clean Cu(111), reaction [C7H7N]H* + Ru(EtCp)2 → [C7H7N]Ru(EtCp)* + EtCpH (Ru(EtCp)2 = bis(ethylcyclopentadienyl)ruthenium) at a full inhibitor layer of p-toluidine (bound by toluidine → C7H8N* + ½ H2; 4.0 per nm²), less one molecule per cell,, 1.48 nm² cell | r2SCAN+rVV10 (remark: not checked against measurements; a lower path may exist; a spectator ligand has slipped on or left its metal) | transition-state energy (relative to the separated reactants) 1.71 eV | activation barrier (from the adsorbed state) 2.53 eV
TiN(100) (clean surface), reaction [C6H6N]* + SiH3(NSi2H6) → NSi2H6* + [C6H6N]SiH3 at a full inhibitor layer of aniline (bound by aniline → C6H6N* + ½ H2; 4.5 per nm²), 1.78 nm² cell | optB88-vdW//r2SCAN+rVV10 (remark: not checked against measurements; a higher saddle may lie on the way; other bonds change too; the top may be a constrained point on the way into the layer) | transition-state energy (relative to the separated reactants) 2.54 eV
bare W(110), reaction Si(OH)(OtBu)3 → Si(OH)(OtBu)2* + OtBu* (Si(OH)(OtBu)3 = tris(tert-butoxy)(hydroxy)silane) at a full inhibitor layer of butanethiol (bound by BuSH → C4H9S* + ½ H2; 6.1 per nm²), less one molecule per cell,, 1.48 nm² cell | r2SCAN+rVV10 (remark: not checked against measurements; a surface atom is drawn up, over an unknown barrier; from a constrained structure, not a true saddle; the reference layer relaxed to a lower form) | transition-state energy (relative to the separated reactants) 6.57 eV | activation barrier (from the adsorbed state) 7.31 eV | shift of the transition-state energy by the inhibitor (inhibited less uninhibited surface, each at its best site) 8.43 eV
bare Ru(0001), reaction Ru(EtCp)2 → C14H17Ru* + H* (by C-H scission; Ru(EtCp)2 = bis(ethylcyclopentadienyl)ruthenium) at a full inhibitor layer of phenylphosphonic acid (bound by PhPO3H2 → PC6H6O3* + ½ H2; 1.9 per nm²), 1.57 nm² cell | rev-vdW-DF2//r2SCAN+rVV10 (remark: not checked against measurements) | transition-state energy (relative to the separated reactants) 1.09 eV | activation barrier (from the adsorbed state) 2.13 eV | shift of the transition-state energy by the inhibitor (inhibited less uninhibited surface, each at its best site) 2.93 eV | reaction energy (from the separated reactants to the adsorbed products) 0.80 eV
amorphous Si3N4 with 4.3 NH2 and 4.3 NH per nm², reaction [C6H5O]* + HfCl4 → Cl* + [C6H5O]HfCl3 at a full inhibitor layer of phenol (bound by phenol → C6H5O* + H*; 1.7 per nm²), less one molecule per cell,, 1.16 nm² cell | HSE06-D3(BJ)//r2SCAN+rVV10 (remark: not checked against measurements; an unconfirmed saddle; its edge-sharing tetrahedra may be unusually reactive; one patch of a glass that a learned potential made; the slab has a lower form) | transition-state energy (relative to the separated reactants) 0.11 eV | activation barrier (from the adsorbed state) 2.35 eV
hydroxylated rutile SnO2(110), with 4.7 terminal OH and 4.7 bridging OH per nm², reaction O-H* + MoO2Cl2 → O-MoO2Cl* + HCl at a full inhibitor layer of (dimethylamino)trimethylsilane (bound by SiMe3(NMe2) + H* → SiC3H9* + C2H7N; 2.3 per nm²), 1.29 nm² cell | rev-vdW-DF2//r2SCAN+rVV10 (remark: not checked against measurements; from a constrained structure, not a true saddle; sensitive to the slab's thickness; the products lie above the transition state) | transition-state energy (relative to the separated reactants) 0.66 eV | shift of the transition-state energy by the inhibitor (inhibited less uninhibited surface, each at its best site) 0.63 eV
native-oxide model for ruthenium consisting of a disordered RuO2 layer on Ru(0001) with 3.8 OH per square nanometre, reaction Ru(chd)(CO)3 → RuC9H8O3* (in which its C bonds to the surface's O; Ru(chd)(CO)3 = tricarbonyl(1,3-cyclohexadiene)ruthenium), 1.57 nm² cell | RPBE//r2SCAN+rVV10 (remark: r2SCAN+rVV10 missed its lab check on barriers; its electronic state is in doubt; one patch of a glass that a learned potential made) | transition-state energy (relative to the separated reactants) 1.06 eV
clean Mo(110), reaction MoO2Cl2 → MoO2Cl2* (between the inhibitors) at a full inhibitor layer of hexanethiol (bound by HexSH → C6H13S* + ½ H2; 5.9 per nm²), less one molecule per cell,, 1.54 nm² cell | r2SCAN+rVV10 (remark: not checked against measurements; the inhibitors move aside, over an unknown barrier; the reference layer relaxed to a lower form; the top may be a constrained point on the way into the layer) | transition-state energy (relative to the separated reactants) -0.20 eV
amorphous HfO2 with 6.7 OH per nm², reaction O-H* + ZrCl4 → O-ZrCl3* + HCl at a full inhibitor layer of butanethiol (bound by BuSH + OH* → C4H9S* + H2O; 3.3 per nm²), 1.19 nm² cell | HSE06-D3(BJ)//r2SCAN+rVV10 (remark: not checked against measurements; from a constrained structure, not a true saddle; one patch of a glass that a learned potential made) | transition-state energy (relative to the separated reactants) -0.88 eV | activation barrier (from the adsorbed state) 0.83 eV | shift of the transition-state energy by the inhibitor (inhibited less uninhibited surface, each at its best site) 0.98 eV
hydroxylated wurtzite ZnO(0001) (5.6 bridging OH/nm²), reaction [C6H6N]* + MoCl5 → Cl* + [C6H6N]MoCl4 at a full inhibitor layer of aniline (bound by aniline + OH* → C6H6N* + H2O; 4.9 per nm²), less one molecule per cell,, 1.44 nm² cell | optB88-vdW//r2SCAN+rVV10 (remark: not checked against measurements; from a constrained structure, not a true saddle; the polar slab has an unscreened field; the reference layer relaxed to a lower form) | transition-state energy (relative to the separated reactants) 0.59 eV
amorphous Al2O3 surface with 7.2 F atoms per nm², reaction F* + HfCl4 → Cl* + HfFCl3 at a full inhibitor layer of aniline (bound by aniline → aniline*; 0.9 per nm²), 1.11 nm² cell | ωB97M-V//r2SCAN+rVV10 (remark: not checked against measurements; one patch of a glass that a learned potential made; the slab has a lower form) | transition-state energy (relative to the separated reactants) -1.31 eV | activation barrier (from the adsorbed state) 0.24 eV | shift of the transition-state energy by the inhibitor (inhibited less uninhibited surface, each at its best site) -0.52 eV | reaction energy (from the separated reactants to the separated products) -0.03 eV
a-SiO2 with a surface OH coverage of 4.1 per nm², reaction O-H* + MoO2Cl2 → O-MoO2Cl* + HCl at a full inhibitor layer of phenol (bound by phenol + OH* → C6H5O* + H2O; 4.1 per nm²), less one molecule per cell,, 1.45 nm² cell | optB88-vdW//r2SCAN+rVV10 (remark: not checked against measurements; one patch of a glass that a learned potential made; the slab has a lower form) | transition-state energy (relative to the separated reactants) 0.87 eV | activation barrier (from the adsorbed state) 1.53 eV | reaction energy (from the separated reactants to the adsorbed products) 0.70 eV | reaction energy (from the separated reactants to the separated products) 0.28 eV
amorphous MoO3 with 4.1 OH per nm² (a model of molybdenum's native oxide), reaction Ru(tmm)(CO)3 → Ru(tmm)(CO)2* + CO (Ru(tmm)(CO)3 = tricarbonyl(trimethylenemethane)ruthenium) at a full inhibitor layer of butylphosphonic acid (bound by BuPO3H2 + OH* → PC4H10O3* + H2O; 3.4 per nm²), less one molecule per cell,, 1.46 nm² cell | r2SCAN+rVV10 (remark: not checked against measurements; a structure isn't fully relaxed; from a constrained structure, not a true saddle; one patch of a glass that a learned potential made; the reference layer relaxed to a lower form) | transition-state energy (relative to the separated reactants) 1.72 eV | activation barrier (from the adsorbed state) 2.33 eV | shift of the transition-state energy by the inhibitor (inhibited less uninhibited surface, each at its best site) 0.93 eV
hydroxylated hexagonal La2O3(0001), with 10.0 OH per nm², reaction O-H* + Hf(NMe2)4 → O-Hf(NMe2)3* + HNMe2 (Hf(NMe2)4 = tetrakis(dimethylamido)hafnium), 1.20 nm² cell | HSE06-D3(BJ)//r2SCAN+rVV10 (remark: r2SCAN+rVV10 missed its lab check on barriers; a lower path may exist; other bonds change too; the slab has a lower form; the surface has many forms, and lower ones may exist) | transition-state energy (relative to the separated reactants) -1.92 eV
wurtzite CoO(0001) with 5.7 bridging OH per nm² (a model of cobalt's native oxide), reaction [C2H5O]* + Hf(NMe2)4 → NMe2* + [C2H5O]Hf(NMe2)3 (Hf(NMe2)4 = tetrakis(dimethylamido)hafnium) at a full inhibitor layer of ethanol (bound by EtOH + OH* → C2H5O* + H2O; 5.7 per nm²), 1.40 nm² cell | HSE06-D3(BJ)//r2SCAN+rVV10 (remark: not checked against measurements; an unconfirmed saddle) | transition-state energy (relative to the separated reactants) 1.36 eV | activation barrier (from the adsorbed state) 2.04 eV
clean Rh(111), reaction MoCl5 → MoCl4* + Cl* at a full inhibitor layer of butanethiol (bound by BuSH → C4H9S* + ½ H2; 7.0 per nm²), 0.99 nm² cell | optB88-vdW//r2SCAN+rVV10 (remark: not checked against measurements; a structure isn't fully relaxed; a surface atom is drawn up, over an unknown barrier; from a constrained structure, not a true saddle; its electronic state is in doubt; r2SCAN+rVV10's magnetism here may be an artefact) | transition-state energy (relative to the separated reactants) 3.63 eV | shift of the transition-state energy by the inhibitor (inhibited less uninhibited surface, each at its best site) 7.71 eV
AlN(0001), with NH2 on three in four of the top Al atoms and NH3 on the rest, carrying the product of N-H* + Ru(cymene)(chd) → N-Ru(cymene)(chd·H)*, reaction Ru(cymene)(chd·H)* + H2 → RuH(cymene)* + chd·H2, 1.00 nm² cell | r2SCAN+rVV10 (remark: not checked against measurements; a higher saddle may lie on the way; a lower path may exist; the polar slab has an unscreened field; the precursor's own reaction is doubtful) | transition-state energy (relative to the separated reactants) 1.13 eV | largest barrier from a minimum on the path itself 0.26 eV
bare NiAl(110), reaction MoO2Cl2 → MoOCl2* + O* at a full inhibitor layer of aniline (bound by aniline → C6H6N* + ½ H2; 4.3 per nm²), 0.92 nm² cell | optB88-vdW//r2SCAN+rVV10 (remark: not checked against measurements; from a constrained structure, not a true saddle; the inhibitors move aside, over an unknown barrier; the top may be a constrained point on the way into the layer) | transition-state energy (relative to the separated reactants) 0.86 eV | shift of the transition-state energy by the inhibitor (inhibited less uninhibited surface, each at its best site) 2.66 eV
clean Co(0001), reaction [C2H5O]* + MoCl5 → Cl* + [C2H5O]MoCl4* at a full inhibitor layer of ethanol (bound by EtOH → C2H5O* + ½ H2; 5.4 per nm²), 1.47 nm² cell | r2SCAN+rVV10 (remark: not checked against measurements; the top may be a constrained point on the way into the layer) | transition-state energy (relative to the separated reactants) -1.51 eV